Computed values

non-crystalline In–Ga–Zn oxide with [In]:[Ga]:[Zn] = 4:2:3, In atom (neighbours O at 2.07, 2.10, 2.17, 2.22 and 2.24 Å; nearest metal In at 3.26 Å; 4.4 Å from the defect) at an O vacancy holding one H (charge 0; as H on metal; the missing O was bonded to 3 In; nearest metals In at 2.0 Å, In at 2.0 Å, In at 2.3 Å, Zn at 2.8 Å and Zn at 3.0 Å) by r²SCAN (remark: not checked against measurements; a learned potential made the glass; it may ionize in a larger cell; this method's Ga and In couplings were 30 to 70% too small in two measured radicals; the isotropic part lacks core polarization; this form is never the stable one in HSE06) => isotropic ¹¹⁵In hyperfine coupling 181 MHz, principal ¹¹⁵In hyperfine value (smallest in size) 180 MHz, principal ¹¹⁵In hyperfine value (middle in size) 180 MHz, principal ¹¹⁵In hyperfine value (largest in size) 182 MHz
low-density a-InGaZnO₄ model with ρ = 5.53 g·cm⁻³, In atom (neighbours O at 2.14, 2.15, 2.18, 2.25 and 2.31 Å; nearest metal Ga at 3.13 Å; 2.06 Å from the defect) at an O vacancy with one H 2.1 Å away (charge 0; as H on metal; the missing O was bonded to 2 In and 1 Zn; the metals nearest to the vacant site are In at 2.1 Å, In at 2.1 Å, Zn at 2.4 Å, Zn at 3.6 Å and Zn at 3.6 Å) by LAK on r²SCAN geometries (remark: not checked against measurements; a learned potential made the glass; the structure isn't a minimum in HSE06; it may ionize in a larger cell; the isotropic part lacks core polarization; this form is never the stable one in HSE06) => isotropic ¹¹⁵In hyperfine coupling 1337 MHz, principal ¹¹⁵In hyperfine value (smallest in size) 1298 MHz, principal ¹¹⁵In hyperfine value (middle in size) 1300 MHz, principal ¹¹⁵In hyperfine value (largest in size) 1413 MHz
non-crystalline In–Ga–Zn oxide with [In]:[Ga]:[Zn] = 2:3:1, In atom (neighbours O at 2.02, 2.09, 2.10, 2.11 and 2.48 Å; nearest metal Ga at 3.13 Å; 5.6 Å from the defect) at an O vacancy holding one H (charge 0; as H on metal; the missing O was bonded to 1 In, 2 Ga and 1 Zn; nearest metals Ga at 1.9 Å, Zn at 2.1 Å, Ga at 2.5 Å, In at 2.7 Å and Ga at 3.3 Å) by HSE06 on r²SCAN geometries (remark: not checked against measurements; a learned potential made the glass; it may ionize in a larger cell; this method's Ga and In couplings were 30 to 70% too small in two measured radicals; the isotropic part lacks core polarization; this form is never the stable one in HSE06) => isotropic ¹¹⁵In hyperfine coupling 180 MHz, principal ¹¹⁵In hyperfine value (smallest in size) 175 MHz, principal ¹¹⁵In hyperfine value (middle in size) 175 MHz, principal ¹¹⁵In hyperfine value (largest in size) 188 MHz
amorphous In-Ga-Zn oxide (In:Ga:Zn = 1:3:2), In atom (neighbours O at 2.07, 2.07, 2.16, 2.18 and 2.26 Å; nearest metal Ga at 2.89 Å; 5.34 Å from the defect) at an O vacancy holding one H (charge 0; as H on metal; the missing O was bonded to 2 Ga and 1 Zn; nearest metals Ga at 2.0 Å, Zn at 2.0 Å, Ga at 2.1 Å, Ga at 3.4 Å and Zn at 3.9 Å) by LAK on r²SCAN geometries (remark: not checked against measurements; a learned potential made the glass; the isotropic part lacks core polarization; this form is never the stable one in HSE06) => isotropic ¹¹⁵In hyperfine coupling 63.7 MHz, principal ¹¹⁵In hyperfine value (smallest in size) 62.3 MHz, principal ¹¹⁵In hyperfine value (middle in size) 62.9 MHz, principal ¹¹⁵In hyperfine value (largest in size) 65.9 MHz